With mBEEF, we obtain for Co3CrIr3V (P-6m2) (remark: doubtful) a formation enthalpy of -0.23 eV atom⁻¹.

Calculations on LiNbIrIn (F-43m) with BEEF-vdW yield a formation enthalpy of -0.39 eV atom⁻¹.

Calculations on CNTa4 (C2/m) with MS-PBEl (remark: doubtful: it includes the strain energy of another functional's geometry) yield a formation enthalpy of -0.67 eV atom⁻¹.

With MACE-MPA-0 (machine-learned potential), we obtain for Ca2HfO6Sn (C2/m) a formation enthalpy of -2.97 eV atom⁻¹.

With MS-PBEl, we obtain for Mo2TaTi (Pmmm) a formation enthalpy of -0.06 eV atom⁻¹.

With PET-OMat-S (machine-learned potential), we obtain for AsCa2Na2P (P-4m2) a formation enthalpy of -0.84 eV atom⁻¹.

With r²SCAN+D3(BJ)+SOC, we obtain for Ba2FN2 (C2/c) a formation enthalpy of -1.76 eV atom⁻¹.

Calculations on KNaSi2Tl2 (P4mm) with DFT-LDA yield a formation enthalpy of 0.13 eV atom⁻¹.

With SOGGA, we obtain for BaSe3Ti (P4mm) a formation enthalpy of -1.43 eV atom⁻¹.

With GGA-PBEsol, we obtain for AsBSi2 (I-42d) a formation enthalpy of -0.06 eV atom⁻¹.

With WC, we obtain for Br3CsSn (R-3c) (remark: doubtful: it includes the strain energy of another functional's geometry) a formation enthalpy of -1.35 eV atom⁻¹.

Calculations on LaZn4In (Cmmm) with HSE yield a formation enthalpy of -0.36 eV atom⁻¹.

With vdW-DF-C09, we obtain for CoIrNbRu (Pmmm) a formation enthalpy of -0.35 eV atom⁻¹.

Calculations on B2Mo2Pt (Immm) with HSE (remark: doubtful: it includes the strain energy of another functional's geometry) yield a formation enthalpy of -0.41 eV atom⁻¹.

With PBEsol+D3(BJ), we obtain for KNaLiSb (R3m) (remark: doubtful: it includes the strain energy of another functional's geometry) a formation enthalpy of -0.45 eV atom⁻¹.

With PET-MAD-S 1.6 (machine-learned potential), we obtain for Sc4NS3 (Cmmm) a formation enthalpy of -2.10 eV atom⁻¹.

Calculations on AgCa4 (I4/m) with PET-OMAD-S (machine-learned potential) yield a formation enthalpy of -0.10 eV atom⁻¹.

With r²SCAN+rVV10, we obtain for MgO5Si2 (Cmcm) a formation enthalpy of -2.87 eV atom⁻¹.

With LAK, we obtain for GeHfO8Pb2 (Imm2) (remark: doubtful: it includes the strain energy of another functional's geometry) a formation enthalpy of -1.92 eV atom⁻¹.

Calculations on Ag2BMg2Pt4 (I4/mmm) with vdW-DF2 yield a formation enthalpy of -0.49 eV atom⁻¹.

With GGA-PBEsol, we obtain for Mg2SeTe3Zn2 (R3m) a formation enthalpy of -0.69 eV atom⁻¹.

With PET-OMat-S (machine-learned potential), we obtain for BeSnPAs (I212121) a formation enthalpy of -0.21 eV atom⁻¹.

With vdW-DF3-opt2, we obtain for Cl4HgPb2 (C2/m) a formation enthalpy of -1.06 eV atom⁻¹.

With HSE, we obtain for RuTaW2 (F-43m) (remark: doubtful: it includes the strain energy of another functional's geometry) a formation enthalpy of -0.08 eV atom⁻¹.